Calculated properties

According to r²SCAN, C at the asymmetric 35.4° grain boundary (1 -4 1)/(-11 -4 5) (Σ27) in fcc Cu (lowest arrangement found, 2.46 solute atoms per nm²) (remark: not checked against measurements; the solute changed the boundary's structure) has a per-solute average segregation energy vs. the ground-state site in bulk Cu, negative if bound of -1.28 eV.